Calculated properties

Within r2SCAN+rVV10, C19H15FO2 (P-1) is found to have an electron density of states mass of 14 m_e, an effective density of conduction states at 300 K of 1.3e+21 per cm³, a distance to the next conduction band of 0.05 eV, a hole mass of 23 m_e, a hole density of states mass of 11 m_e and an effective density of valence states at 300 K of 8.8e+20 per cm³.

Within r2SCAN+rVV10, C26H30N4S4 (P-1) is found to have an electron density of states mass of 6.9 m_e, an effective density of conduction states at 300 K of 4.6e+20 per cm³, a distance to the next conduction band of 1.15 eV, a hole mass of 1.9 m_e, a hole density of states mass of 4.4 m_e and an effective density of valence states at 300 K of 2.3e+20 per cm³.

C12H30N4O4 (P-1) was studied in r2SCAN+rVV10, where its electron density of states mass equals 2.9 m_e, its effective density of conduction states at 300 K equals 1.2e+20 per cm³, its distance to the next conduction band equals 0.12 eV, its hole mass equals 17 m_e, its hole density of states mass equals 15 m_e and its effective density of valence states at 300 K equals 1.4e+21 per cm³.

Within r2SCAN, ZnSc2F8 (C2/m) is found to have an electron density of states mass of 5.2 m_e, an effective density of conduction states at 300 K of 2.9e+20 per cm³, a distance to the next conduction band of 0.22 eV, a hole mass of 5.8 m_e, a hole density of states mass of 9.2 m_e and an effective density of valence states at 300 K of 7e+20 per cm³.

Within r2SCAN+rVV10, Rb3AgS2 (Ibam) is found to have an electron density of states mass of 0.45 m_e, an effective density of conduction states at 300 K of 7.7e+18 per cm³, a distance to the next conduction band of 0.83 eV, a hole mass of 4.8 m_e, a hole density of states mass of 5.9 m_e and an effective density of valence states at 300 K of 3.6e+20 per cm³.

NbOICl2 (C2) was studied in r2SCAN+rVV10, where its electron density of states mass equals 7.8 m_e, its effective density of conduction states at 300 K equals 5.4e+20 per cm³, its distance to the next conduction band equals 0.04 eV, its hole mass equals 3.0 m_e, its hole density of states mass equals 3.6 m_e and its effective density of valence states at 300 K equals 1.7e+20 per cm³.

Within r2SCAN, catamarcaite (Cu6GeWS8) is found to have an electron density of states mass of 0.44 m_e, an effective density of conduction states at 300 K of 7.4e+18 per cm³, a distance to the next conduction band of 0.12 eV, a hole mass of 1.5 m_e, a hole density of states mass of 2.8 m_e and an effective density of valence states at 300 K of 1.2e+20 per cm³.

Within r2SCAN+rVV10, PaOBr (R-3m) is found to have an electron density of states mass of 6.8 m_e, an effective density of conduction states at 300 K of 4.5e+20 per cm³, a distance to the next conduction band of its spin of 0.03 eV, a hole mass of 12 m_e, a hole density of states mass of 10 m_e and an effective density of valence states at 300 K of 8.3e+20 per cm³.

Within r2SCAN+U, RbNa2UBr6 (R3) is found to have an electron density of states mass of 6.7 m_e, an effective density of conduction states at 300 K of 4.4e+20 per cm³, a distance to the next conduction band of its spin of 0.00 eV, a distance to the conduction bottom of the other spin of 0.20 eV, a hole density of states mass of 30 m_e and an effective density of valence states at 300 K of 4.1e+21 per cm³.

ordered TeBr0.5Cl0.5 (C2/m) was studied in r2SCAN+rVV10, where its electron density of states mass equals 0.75 m_e, its effective density of conduction states at 300 K equals 1.6e+19 per cm³, its distance to the next conduction band equals 0.44 eV, its hole mass equals 1.6 m_e, its hole density of states mass equals 1.7 m_e and its effective density of valence states at 300 K equals 5.4e+19 per cm³.

Pb5(AsO4)3Cl (P63/m) was studied in r2SCAN, where its electron density of states mass equals 1.3 m_e, its effective density of conduction states at 300 K equals 3.6e+19 per cm³, its distance to the next conduction band equals 0.00 eV, its hole mass equals 1.7 m_e, its hole density of states mass equals 2.5 m_e and its effective density of valence states at 300 K equals 1e+20 per cm³.

Within r2SCAN+rVV10, Ca3NBr3 (P21/m) is found to have an electron density of states mass of 1.2 m_e, an effective density of conduction states at 300 K of 3.2e+19 per cm³, a distance to the next conduction band of 0.00 eV, a hole mass of 25 m_e, a hole density of states mass of 21 m_e and an effective density of valence states at 300 K of 2.5e+21 per cm³.

ordered Hg0.5Cd0.5I (R3m) was studied in r2SCAN+rVV10, where its electron density of states mass equals 0.94 m_e, its effective density of conduction states at 300 K equals 2.3e+19 per cm³, its distance to the next conduction band equals 1.49 eV, its hole mass equals 1.4 m_e, its hole density of states mass equals 7.5 m_e and its effective density of valence states at 300 K equals 5.2e+20 per cm³.

Within r2SCAN, Ba2ZnF6 (Cmce) is found to have an electron density of states mass of 0.62 m_e, an effective density of conduction states at 300 K of 1.2e+19 per cm³, a distance to the next conduction band of 1.19 eV, a hole mass of 5.8 m_e, a hole density of states mass of 9.4 m_e and an effective density of valence states at 300 K of 7.2e+20 per cm³.

Within r2SCAN, SrMgO2 (Pnma) is found to have an electron density of states mass of 0.39 m_e, an effective density of conduction states at 300 K of 6e+18 per cm³, a distance to the next conduction band of 0.41 eV, a hole mass of 2.5 m_e, a hole density of states mass of 7.3 m_e and an effective density of valence states at 300 K of 4.9e+20 per cm³.

Within r2SCAN, Ra3CaAm2O9 (P-3m1) is found to have an electron density of states mass of 12 m_e, an effective density of conduction states at 300 K of 1.1e+21 per cm³, a distance to the next conduction band of its spin of 0.05 eV, a hole mass of 4.8 m_e, a hole density of states mass of 4.6 m_e and an effective density of valence states at 300 K of 2.5e+20 per cm³.